Calculated properties

| Formula | Space group | System | Functional | Remark | Result |
|---|---|---|---|---|---|
| ordered Hf0.5Zr0.5O2 | Pc, no. 7 | W dopant on a Hf site neighboring an Al dopant on a Zr site, an ordered alloy, in its lowest form at each charge | DD-r2SCAN | not checked against measurements | V_rel (q = 0) -8.5 Å^3 |
| layer-ordered wurtzite AlN with all dopants in every second basal plane (Mg on 12.5% and Zr on 12.5% of all cation sites) | - | stress-free, Al36Mg6Zr6N48 cell | HSE06 on r2SCAN+rVV10 geometries | this method missed its lab check | theoretical band gap Eg (counting any defect levels) 3.49 eV |
| wurtzite beryllia | P63mc, no. 186 | Zn interstitial, in the lowest form on its migration path | r2SCAN meta-GGA | a rival form or path lies close; not checked against measurements | P_min (q = 0), lowest principal value of the elastic dipole tensor Pij (P > 0 for expansion) 20.2 eV; middle principal value of the elastic dipole tensor Pij at q = 0 (positive = expands the crystal) 25.1 eV; highest principal component of the elastic dipole tensor, P_max (charge state 0, positive for expansion of the host) 43.4 eV |
| gaseous BFI | - | name: fluoroiodoboron | binary-encounter-Bethe (BEB) theory on Hartree-Fock orbitals with an ωB97M-V threshold | this method missed its lab check | total electron-impact ionization cross section at the peak 7.62 Å² |